First-principles data

Within LDA, CsNaSeF6 [P312] (-1% biaxial strain in the (0001) plane) is found to have an E(ε) − E(0) of 0.469 meV per atom and an average in-plane normal stress (+ tensile, − compressive) of -0.400 GPa.
Within r2SCAN+rVV10, Ba2CdB2O6 [C2/m] (+2% uniaxial strain along [010]) is found to have an E(ε) − E(0) of 2.741 meV per atom and a longitudinal stress in uniaxial tension (+) or compression (−) of 3.262 GPa.